rhombohedral Zn5S2Te3 (R3m, rhombohedral) by BEEF-vdW → average electron effective mass 0.12 m0
VIrSi (F-43m) by DFT-HSE06 → average electron effective mass 0.42 m0
orthorhombic AuAlS2 (Ibam, orthorhombic) by rev-vdW-DF2 → average electron effective mass 0.37 m0
tetragonal RbLiH2Cl4 (I422, tetragonal) by DFT-PBEsol → average electron effective mass 0.48 m0
orthorhombic Rb3AuCl2 (Immm, orthorhombic) by DFT-r2SCAN (remark: doubtful) → average electron effective mass 0.95 m0
hexagonal LuNbN2 (P63/mmc, hexagonal) by DFT-HSE06 → average electron effective mass 0.31 m0
tetragonal InAl4Sb5 (I-4m2, tetragonal) by DFT-r2SCAN → average electron effective mass 0.28 m0
monoclinic Pb4Br4I3Cl (Cm, monoclinic) by DFT-HSE06 → average electron effective mass 0.43 m0
monoclinic KRbLi2ZrTe4 (P2, monoclinic) by TASK (remark: doubtful) → average electron effective mass 1.57 m0
AgMg2GaTe4 (I-42m) by optPBE-vdW → average electron effective mass 0.12 m0
monoclinic In3AlS6 (Cm, monoclinic) by HSE06+D3(BJ) → average electron effective mass 0.57 m0
triclinic MgZnGeSeS3 (P1, triclinic) by DFT-r2SCAN → average electron effective mass 0.30 m0
ZrAuAl (F-43m) by mTASK → average electron effective mass 0.42 m0
trigonal Pb2SnS2Se (P3m1, trigonal) by optPBE-vdW → average electron effective mass 0.15 m0
monoclinic Zn3AsClI2 (Pm, monoclinic) by DFT (LDA) → average electron effective mass 0.18 m0
tetragonal Rb2YbCl4 (I4/mmm, tetragonal) by DFT-HSE06 → average electron effective mass 0.44 m0
Li6SbAs (P4/mmm), 1 + 1 superlattice by DFT (LDA) → average electron effective mass 0.34 m0
tetragonal K2Ca2PAs (P4mm, tetragonal) by DFT (LDA) → average electron effective mass 0.27 m0
monoclinic Ba2BiNbO6 (C2/m, monoclinic) by AM05 (remark: doubtful) → average electron effective mass 0.51 m0
Sc2TaNbO8 (P-1) by DFT-PBEsol → average electron effective mass 0.68 m0
tetragonal scheelite LuNbO4 by DFT-PBEsol (remark: doubtful) → average electron effective mass 2.12 m0
monoclinic W4SeS3Te4 (Cm, monoclinic) by SOGGA (remark: doubtful) → average electron effective mass 0.56 m0
trigonal Zn3Se2Te (P3m1, trigonal) by r2SCAN-L → average electron effective mass 0.12 m0
monoclinic MgSbSeSI (C2/m, monoclinic) by AK13 → average electron effective mass 0.56 m0
tetragonal RbLiCaSe2 (I-4m2, tetragonal) by DFT-r2SCAN → average electron effective mass 0.31 m0
monoclinic SrIn2I4 (C2/m, monoclinic) by r2SCAN+rVV10 → average electron effective mass 0.42 m0
trigonal Pt3S4Se2 (P3m1, trigonal) by DFT-r2SCAN → average electron effective mass 0.26 m0
trigonal Mg2Cd4Se5Te (P3m1, trigonal) by DFT-r2SCAN → average electron effective mass 0.14 m0
monoclinic Mo3S4SeTe (Cm, monoclinic) by DFT (LDA) → average electron effective mass 0.56 m0
rhombohedral Li2TaBiO6 (R3, rhombohedral) by MS1 → average electron effective mass 0.72 m0
tetragonal LaAuOSe (P4/nmm, tetragonal) by MS1 → average electron effective mass 0.23 m0
monoclinic Na2ZnSnSeS3 (Cm, monoclinic) by TASK → average electron effective mass 0.41 m0